According to ωB97M(2)//PBE0-D3(BJ), the gas-phase reaction HfCl3(StBu) → HfCl3(SH) + Me2C=CH2 (remark: not checked against measurements) has a reaction enthalpy at 298 K of 82.9 kJ/mol.

At the RPBE//PBE0-D3(BJ) level, the gas-phase reaction Al(MeCp)(CH3)2 → AlH(CH3)2 + cyclo[C(CH2)CHCHCHCH] (remark: the same calculation in ωB97M-V missed its lab check) shows a reaction enthalpy at 298 K of 140.8 kJ/mol.